Relaxed structures from a DFT study of MoH2Cp2 adsorbed on Mo(321) precovered with 10.8 NH per nm²

They can include metastable forms and reference structures, such as a clean host or a free molecule. Learned potentials proposed many of the starting structures, and made any amorphous part.

A slab (C10H30Mo100N18), relaxed in rev-vdW-DF2 with the first 45 atoms held:
158
Lattice="13.6343 0 0 -5.9991 12.2436 0 0 0 30" pbc="T T F"
Mo 0 0 6
Mo 2.363 1.36 6
Mo 4.727 2.721 6
Mo 7.09 4.081 6
Mo 9.453 5.442 6
Mo -1.818 6.802 6
Mo 0.545 8.162 6
Mo 2.909 9.523 6
Mo 5.272 10.883 6
Mo 9.271 0.291 6.841
Mo 11.635 1.652 6.841
Mo 0.364 3.012 6.841
Mo 2.727 4.373 6.841
Mo 5.09 5.733 6.841
Mo 7.453 7.093 6.841
Mo -3.818 8.454 6.841
Mo -1.454 9.814 6.841
Mo 0.909 11.175 6.841
Mo 4.908 0.583 7.683
Mo 7.272 1.943 7.683
Mo 9.635 3.304 7.683
Mo -1.636 4.664 7.683
Mo 0.727 6.025 7.683
Mo 3.09 7.385 7.683
Mo 5.454 8.745 7.683
Mo 7.817 10.106 7.683
Mo -3.454 11.466 7.683
Mo 0.545 0.875 8.525
Mo 2.909 2.235 8.525
Mo 5.272 3.595 8.525
Mo 7.635 4.956 8.525
Mo 9.998 6.316 8.525
Mo -1.272 7.677 8.525
Mo 1.091 9.037 8.525
Mo 3.454 10.397 8.525
Mo 5.817 11.758 8.525
Mo 9.817 1.166 9.366
Mo 12.18 2.526 9.366
Mo 0.909 3.887 9.366
Mo 3.272 5.247 9.366
Mo 5.636 6.608 9.366
Mo 7.999 7.968 9.366
Mo -3.272 9.328 9.366
Mo -0.909 10.689 9.366
Mo 1.454 12.049 9.366
Mo 3.052 0.086 10.219
Mo 5.43 1.439 10.185
Mo 7.803 2.803 10.186
Mo 10.167 4.166 10.189
Mo -1.101 5.526 10.188
Mo 1.258 6.891 10.184
Mo 3.629 8.268 10.184
Mo 6.008 9.636 10.172
Mo -5.289 10.986 10.204
Mo 5.819 4.455 11.035
Mo 8.2 5.833 11.037
Mo -0.723 8.56 11.043
Mo 1.629 9.923 11.038
Mo 4.002 11.3 11.048
Mo 12.391 0.412 11.063
Mo 1.084 1.738 11.092
Mo 3.445 3.11 11.056
Mo -3.085 7.195 11.053
Mo 7.957 0.693 11.904
Mo 10.345 2.04 11.926
Mo -0.936 3.406 11.886
Mo 1.424 4.768 11.912
Mo 3.802 6.123 11.886
Mo 6.178 7.477 11.863
Mo 8.52 8.861 11.906
Mo -2.77 10.22 11.916
Mo -0.397 11.578 11.931
Mo 4.269 9.171 12.657
Mo 6.527 10.529 12.709
Mo 3.673 1.034 12.803
Mo 6.062 2.384 12.796
Mo 8.443 3.763 12.782
Mo 10.809 5.128 12.78
Mo -0.474 6.509 12.79
Mo 1.905 7.853 12.76
Mo -4.803 11.915 12.872
Mo 4.556 12.174 13.5
Mo 3.86 4.016 13.613
Mo 6.289 5.321 13.588
Mo 8.654 6.677 13.631
Mo -2.598 8.031 13.634
Mo -0.275 9.457 13.614
Mo 2.169 10.794 13.603
Mo 1.463 2.646 13.666
Mo 12.75 1.224 13.751
H 5.385 9.823 14.09
N 2.325 0.681 14.285
N 4.678 2.091 14.26
N 7.062 3.43 14.253
N 9.446 4.784 14.275
N -1.744 6.03 14.336
N 0.606 7.45 14.278
N 3.001 8.794 14.254
Mo 4.109 6.866 14.368
Mo 6.558 8.214 14.351
Mo 8.902 9.531 14.405
Mo 8.319 1.419 14.539
Mo 10.688 2.844 14.513
Mo -0.627 4.182 14.466
Mo 1.718 5.534 14.479
Mo -2.487 10.919 14.49
Mo 5.911 0.051 14.587
N 4.909 5.097 15.049
N 3.222 11.905 15.025
N 2.529 3.764 15.099
N 7.262 6.424 15.09
N 9.647 7.765 15.141
N -1.633 9.142 15.095
N 0.78 10.498 15.067
H 2.404 0.696 15.313
H 4.632 2.046 15.288
H 7.025 3.376 15.279
H 9.315 4.679 15.293
H -1.951 6.216 15.327
H 0.53 7.619 15.291
H 2.788 8.77 15.262
Mo 7.025 10.997 15.518
H -4.784 11.046 15.608
C 0.393 2.313 15.797
N 6.957 1.003 15.937
C -0.517 1.12 15.898
N 9.27 2.521 15.879
N 2.748 6.532 15.888
H 5.004 4.839 16.038
H 3.28 11.666 16.018
N -1.528 11.863 15.951
C 11.781 1.724 16.11
H 1.418 2.12 16.112
H 2.744 3.525 16.077
H 7.34 6.126 16.071
H 9.78 7.431 16.105
H -1.496 8.894 16.083
H 0.89 10.219 16.05
H 5.704 8.062 16.214
C 11.953 3.169 16.453
C -0.25 3.48 16.452
C 6.109 9.084 16.522
H 4.15 10.14 16.486
H 11.013 1.116 16.581
H -0.119 0.438 16.695
H 3.061 5.989 16.706
C 5.18 10.137 16.823
H 9.333 2.377 16.896
H -1.38 11.536 16.913
H 6.925 1.067 16.96
H 11.279 3.688 17.14
H 0.237 4.061 17.238
H 8.22 8.749 17.24
C 7.341 9.385 17.2
C 5.829 11.08 17.642
C 7.176 10.639 17.856
H 5.399 11.995 18.039
H 7.925 11.143 18.463

A slab (C10H30Mo100N18), relaxed in rev-vdW-DF2 with the first 45 atoms held:
158
Lattice="13.6343 0 0 -5.9991 12.2436 0 0 0 30" pbc="T T F"
Mo 0 0 6
Mo 2.363 1.36 6
Mo 4.727 2.721 6
Mo 7.09 4.081 6
Mo 9.453 5.442 6
Mo -1.818 6.802 6
Mo 0.545 8.162 6
Mo 2.909 9.523 6
Mo 5.272 10.883 6
Mo 9.271 0.291 6.841
Mo 11.635 1.652 6.841
Mo 0.364 3.012 6.841
Mo 2.727 4.373 6.841
Mo 5.09 5.733 6.841
Mo 7.453 7.093 6.841
Mo -3.818 8.454 6.841
Mo -1.454 9.814 6.841
Mo 0.909 11.175 6.841
Mo 4.908 0.583 7.683
Mo 7.272 1.943 7.683
Mo 9.635 3.304 7.683
Mo -1.636 4.664 7.683
Mo 0.727 6.025 7.683
Mo 3.09 7.385 7.683
Mo 5.454 8.745 7.683
Mo 7.817 10.106 7.683
Mo -3.454 11.466 7.683
Mo 0.545 0.875 8.525
Mo 2.909 2.235 8.525
Mo 5.272 3.595 8.525
Mo 7.635 4.956 8.525
Mo 9.998 6.316 8.525
Mo -1.272 7.677 8.525
Mo 1.091 9.037 8.525
Mo 3.454 10.397 8.525
Mo 5.817 11.758 8.525
Mo 9.817 1.166 9.366
Mo 12.18 2.526 9.366
Mo 0.909 3.887 9.366
Mo 3.272 5.247 9.366
Mo 5.636 6.608 9.366
Mo 7.999 7.968 9.366
Mo -3.272 9.328 9.366
Mo -0.909 10.689 9.366
Mo 1.454 12.049 9.366
Mo 3.092 0.107 10.198
Mo 5.455 1.467 10.198
Mo 7.817 2.828 10.198
Mo 10.181 4.188 10.198
Mo -1.09 5.549 10.198
Mo 1.274 6.909 10.198
Mo 3.637 8.269 10.198
Mo 6 9.629 10.197
Mo -5.27 10.99 10.197
Mo 12.384 0.413 11.018
Mo 1.114 1.774 11.019
Mo 3.477 3.134 11.021
Mo 5.839 4.494 11.022
Mo 8.203 5.854 11.022
Mo -3.068 7.214 11.022
Mo -0.705 8.575 11.021
Mo 1.658 9.935 11.021
Mo 4.021 11.296 11.02
Mo 7.999 0.677 11.942
Mo 10.361 2.038 11.94
Mo -0.909 3.399 11.94
Mo 1.455 4.758 11.942
Mo 3.818 6.118 11.943
Mo 6.182 7.478 11.942
Mo 8.545 8.838 11.942
Mo -2.725 10.199 11.943
Mo -0.363 11.56 11.942
Mo 3.667 1.037 12.763
Mo 6.029 2.398 12.765
Mo 8.392 3.758 12.765
Mo 10.756 5.117 12.765
Mo -0.515 6.478 12.765
Mo 1.848 7.839 12.764
Mo 4.211 9.199 12.763
Mo 6.574 10.559 12.756
Mo -4.696 11.92 12.756
Mo 12.951 1.297 13.547
Mo 1.68 2.655 13.557
Mo 4.044 4.016 13.559
Mo 6.407 5.377 13.559
Mo 8.771 6.736 13.558
Mo -2.5 8.095 13.559
Mo -0.136 9.458 13.558
Mo 2.227 10.819 13.558
Mo 4.589 12.179 13.555
Mo 5.894 0.114 14.437
Mo 8.257 1.475 14.437
Mo 10.62 2.835 14.437
Mo -0.65 4.195 14.437
Mo 1.713 5.556 14.437
Mo 4.076 6.918 14.437
Mo 6.441 8.278 14.437
Mo 8.803 9.635 14.433
Mo -2.469 10.994 14.437
N 6.878 10.214 14.843
N -4.392 11.574 14.839
N 3.971 0.685 14.856
N 6.335 2.047 14.856
N 8.699 3.408 14.857
N 11.063 4.767 14.858
N -0.209 6.128 14.857
N 2.154 7.489 14.857
N 4.519 8.851 14.856
N 11.536 1.048 15
N 0.257 2.403 15.005
N 2.624 3.762 15.012
N 4.989 5.124 15.012
N 7.353 6.483 15.013
N 9.717 7.843 15.013
N -1.553 9.203 15.012
N 0.809 10.565 15.011
N 3.174 11.926 15.011
H 1.258 0.005 15.528
H 3.623 1.362 15.544
H 4.169 9.527 15.545
H 6.529 10.897 15.523
H 5.99 2.719 15.551
H 8.353 4.079 15.552
H 10.718 5.439 15.552
H -0.555 6.799 15.552
H 1.807 8.161 15.551
H 11.596 0.843 16.005
H 0.269 2.171 16.006
H 2.642 3.556 16.018
H 5.013 4.917 16.018
H 7.38 6.272 16.018
H 9.744 7.627 16.017
H -1.526 8.992 16.017
H 0.833 10.357 16.017
H 3.2 11.726 16.019
H 8.056 10.823 17.341
C 7.661 11.729 17.794
H 1.853 0.814 17.946
H 5.442 11.299 17.96
C 0.787 0.67 18.104
C 6.276 11.98 18.11
C 12.196 1.075 18.608
C -0.136 1.641 18.604
H 11.292 1.574 18.943
H 0.117 2.642 18.941
H 8.694 9.379 19.281
Mo 7.544 12.005 19.996
C 8.437 9.961 20.162
H 6.314 9.317 20.602
H -3.284 11.082 20.614
H 12.168 0.29 20.837
H 0.457 1.127 20.837
C 7.176 9.926 20.854
C -4.319 10.863 20.858
C 7.292 10.796 21.979
C -5.042 11.367 21.981
H 6.51 11.002 22.703
H -4.666 12.079 22.708
